Calculated properties

PET-MAD-S 1.6 (machine-learned potential) predicts that tetragonal lanthanum scandium aluminum oxide (La2ScAlO6) (P4/mmm) has a lowest optical phonon at the zone centre (negative if imaginary) of -72.80 cm⁻¹.
PBEsol gives half-Heusler BiNiY a lowest optical phonon at the zone centre (negative if imaginary) of 152.6 cm⁻¹.
PBE gives hcp iron (remark: doubtful) a lowest optical phonon at the zone centre (negative if imaginary) of 234.3 cm⁻¹.
PBE+D3(BJ) predicts that hexagonal Al2SeS (P-6m2) (-0.75% biaxial strain parallel to (0001)) has a lowest optical phonon at the zone centre (negative if imaginary) of 23.39 cm⁻¹, a mean electronic relative permittivity of 6.423, a long-wavelength refractive index (mean over directions) of 2.534 and a birefringence (extraordinary less ordinary index) of -0.342.
MACE-MPA-0 (machine-learned potential) predicts that hexagonal intermetallic Ag4InBi (P-6m2) has a lowest optical phonon at the zone centre (negative if imaginary) of -27.48 cm⁻¹.
PET-OMat-S (machine-learned potential) gives tetragonal Sb (antimony) (I41/amd) a lowest optical phonon at the zone centre (negative if imaginary) of 70.19 cm⁻¹.
PBEsol gives cubic cobalt monogermanide (at a pressure of 6 GPa) a lowest optical phonon at the zone centre (negative if imaginary) of 150.3 cm⁻¹.
PBE gives InGa3Al2N6 (P-4m2) (-2.25% biaxial strain in the (110) plane, other dimensions held) a lowest optical phonon at the zone centre (negative if imaginary) of 90.25 cm⁻¹.
PBE predicts that orthorhombic perovskite barium titanate (-4.5% biaxial strain parallel to (010)) has a lowest optical phonon at the zone centre (negative if imaginary) of 145.0 cm⁻¹, a mean electronic relative permittivity of 5.857 and a long-wavelength refractive index (mean over directions) of 2.420. Measurements on unstrained BaTiO3 (P4mm) find an electronic permittivity of 5.8 (from n squared). Measurements on unstrained BaTiO3 (orthorhombic, Amm2) find a refractive index of 2.395 (at 589 nm, least principal value).
PET-MAD-S 1.6 (machine-learned potential) gives trigonal InAl2Ga3N3P3 (P31m) a lowest optical phonon at the zone centre (negative if imaginary) of 97.32 cm⁻¹.
PET-OMAD-S (machine-learned potential) gives SnSi4C5 (Cm) a lowest optical phonon at the zone centre (negative if imaginary) of 151.2 cm⁻¹.
r²SCAN predicts that tetragonal cesium niobium oxide (Cs3NbO8) (I-42m) (keeping the Rb3NbO8 lattice) has a lowest optical phonon at the zone centre (negative if imaginary) of 57.78 cm⁻¹, a mean electronic relative permittivity of 3.084, a long-wavelength refractive index (mean over directions) of 1.756 and a birefringence (extraordinary less ordinary index) of 0.013.
SevenNet-0 (machine-learned potential) gives ScRuGe2 (Fm-3m) a lowest optical phonon at the zone centre (negative if imaginary) of -79.11 cm⁻¹.
LDA predicts that α-SnO (P4/nmm) (-0.8% biaxial strain in the (100) plane) has a lowest optical phonon at the zone centre (negative if imaginary) of 113.9 cm⁻¹.
PBEsol gives Cd3Zn3S5Se (P3m1) a lowest optical phonon at the zone centre (negative if imaginary) of 27.55 cm⁻¹.
r²SCAN predicts that a sheet of AlS (on the lattice of GaS) has a lowest optical phonon at the zone centre (negative if imaginary) of 90.15 cm⁻¹.
SevenNet-l3i5 (machine-learned potential) gives tetragonal intermetallic CaZn2Ga2 (P4/nmm) a lowest optical phonon at the zone centre (negative if imaginary) of 34.25 cm⁻¹.
PBE predicts that orthorhombic SiGeO4 (Cmmm) (uniaxially strained by -1.5% along [001]) has a lowest optical phonon at the zone centre (negative if imaginary) of 180.2 cm⁻¹ and a mean electronic relative permittivity of 3.897.
PBE+U gives NiAs-type MnSe (P63/mmc) a lowest optical phonon at the zone centre (negative if imaginary) of 93.02 cm⁻¹.
MACE-MPA-0 (machine-learned potential) gives rhombohedral lithium tantalum niobium selenide (Li2TaNbSe6) (R3) a lowest optical phonon at the zone centre (negative if imaginary) of 18.64 cm⁻¹.
PBEsol gives tetragonal intermetallic PtFe4 (I4/mmm) a lowest optical phonon at the zone centre (negative if imaginary) of 118.9 cm⁻¹.
vdW-DF-C09 gives hexagonal TaP (tantalum phosphide) (P-6m2) a lowest optical phonon at the zone centre (negative if imaginary) of 343.8 cm⁻¹.
Tersoff (force field) predicts that SiGe (Pmma) (-2% biaxial strain in the (100) plane) has a lowest optical phonon at the zone centre (negative if imaginary) of 179.4 cm⁻¹.
PBEsol gives a sheet of C (-1.6% biaxial strain in its plane) a lowest optical phonon at the zone centre (negative if imaginary) of 873.1 cm⁻¹.